First-principles data

At the PBEsol level, HfSnMo2O10 (P-1) shows a ΘD (elastic) of 281.0 K.

At the r²SCAN level, NbAg2 (P6/mmm) (at the lattice parameters of NbCu2) shows a ΘD (elastic) of 485.3 K.

According to r²SCAN, MoMnIrGe (F-43m) (remark: doubtful) has a ΘD (elastic) of 387.7 K.

At the HSE12s level, Cu2AlGaO4 (R-3m) shows a ΘD (elastic) of 544.7 K.

At the EAM (force field) level, Fe3Ni (Cmmm) (remark: doubtful: it relaxed to a cell whose proportions differ from the given one's by over 8%) shows a ΘD (elastic) of 405.2 K.

At the LDA level, NpN (Fm-3m) shows a ΘD (elastic) of 330.5 K.

According to r²SCAN, YAg5 (C2/m) (at the lattice parameters of ScAg5) has a ΘD (elastic) of 214.2 K.

According to PBEsol, Y2HgAl (P4/mmm) has a ΘD (elastic) of 252.2 K.

According to r²SCAN, Pd2InTe (P-6m2) has a ΘD (elastic) of 217.7 K.

At the r²SCAN level, HfTa2W8 (C2/m) shows a ΘD (elastic) of 314.7 K.

According to PBEsol, BaZnPbGa2 (Imm2) has a ΘD (elastic) of 206.1 K.

According to PBEsol, Nb5Cd (Cmmm) has a ΘD (elastic) of 327.5 K.